{"compound": "α-quartz SiO2", "space_group": "P3_221", "system": "B_Si-H_i associate, charge +1, spin 1/2, about C1 symmetry, nucleus: O with 2 Si at 1.60 to 1.64 Å, 2.63 Å from the atom with the most spin", "method": "DD-PBE0 on HSE06 geometries", "remark": "HSE06, which gave the structure, may spread the hole too far", "a_iso(¹⁷O) [MHz]": -10.4, "anisotropic ¹⁷O hyperfine coupling constant b (A∥ = a + 2b) [MHz]": -5.37, "¹⁷O quadrupole coupling constant [MHz]": -5.78, "net unpaired spin inside the atomic Voronoi polyhedron [electrons]": 0.027}